Task: estimate the r2SCAN+rVV10 result for the uranium tungsten carbide UWC$_2$ (space group Pnma, orthorhombic).
Answer: average volume per atom 12.6 Å3/atom

Q: What does r2SCANh give for the magnesium tungsten nitride Mg$_3$WN$_4$ (space group Pmn2$_1$, orthorhombic)?
A: The average volume per atom is 12.8 Å3/atom.

Task: estimate the r2SCAN meta-GGA result for intermetallic Li$_2$Ag$_5$Cd (space group Pbam, orthorhombic).
Answer: average volume per atom 16.9 Å3/atom

Task: estimate the r2SCAN meta-GGA result for intermetallic Ni$_2$MnGa (space group I4/mmm, tetragonal).
Answer: average volume per atom 12.0 Å3/atom